DFT results

RPA@PBEsol//r2SCAN+rVV10 gives atomic O adsorbed on bare cubic TaN(100), distorted (at an adsorbate coverage of 0.65 per square nanometre) (remark: not checked against measurements; the RPA's k-mesh may be too coarse; distant slab atoms move, so it may depend on the cell's size; the thin slab distorts; the surface is metastable, as it has a lower form; a bond of the surface opens) an adsorption energy, negative when adsorption is favourable of -5.85 eV. r2SCAN-D4//ωB97X-D3(BJ) predicts that the unimolecular decomposition of N₂H₄ to 2 NH₂ in the gas phase (parent molecule: hydrazine) (remark: not checked against measurements) has a BDE(0 K) of 2.44 eV. PBE0-D3(BJ)//ωB97X-D3(BJ) gives the gas-phase ion-pair formation e⁻ + InMe2(AsH3) → InMe2⁻ + AsH3⁺ + e⁻ (remark: not checked against measurements) a minimum energy thermochemically required for the reaction at 0 K of 8.75 eV. rev-vdW-DF2 predicts that N(CH₃)₂_ads + CH₃OH_ads → HN(CH₃)₂_ads + CH₃O_ads over Mo(110) (remark: not checked against measurements) has a ΔE_rxn (species adsorbed separately) of -0.82 eV. PBEsol gives diffusion of the As interstitial or interstitialcy along the Σ5 (210)[001] symmetric tilt grain boundary in diamond-cubic Si (charge 0) (remark: not checked against measurements) a migration barrier along [001] of 0.48 eV, a migration barrier along [12̄0] of 1.44 eV, an excess migration barrier over bulk for the easiest direction of 0.24 eV and a migration barrier in the easiest direction minus the bulk's, plus the segregation energy of -1.22 eV. r²SCAN predicts that L12 Al₃Zr has an a of 4.0863 Å. Experiment gives it a = 4.073 Å (L1_2, metastable cubic phase). PBEsol ΔSCF on r2SCAN+rVV10 geometries predicts that an N atom (in C10H31N5Ta; bonded to 2 C and Ta; one of 4 alike) of reacted Ta(NMe2)5 (turned into C10H31N5Ta (with H from the slab, on Hf and O)) on hydroxylated m-HfO₂(1̄11) with terminal and bridging OH coverages of 2.3 and 2.3 nm⁻² (surface concentration Γ = 0.76 nm⁻²) (remark: its lab check passed, but had no case like this; other products may be lower) has a BE(N 1s) relative to E_vac of the surface prior to adsorption (single-line experimental calibration) of 402.45 eV. LDA predicts that tetragonal (P42/nmc) ZrO2 with N on 3.12% of the anion sites and compensating vacancies on 1.56% of the O sites (clamped to the polar phase's (111) plane at -2% biaxial strain, in its own lowest orientation, Zr32O61N2 cell) (remark: not checked against measurements) has a mean high-frequency relative permittivity of 5.72.